According to HSE06, triclinic Bi4RbCs3H4 (P1, #1) (remark: doubtful: it includes the strain energy of another functional's geometry) has a mixing enthalpy with respect to C2/m CsBiH and C2/m RbBiH of 1.313 meV atom⁻¹.
At the PBEsol+D3(BJ) level, CsRbBi2H2 (P1) (remark: doubtful: it includes the strain energy of another functional's geometry) shows a mixing enthalpy with respect to C2/m CsBiH and C2/m RbBiH of 5.613 meV atom⁻¹.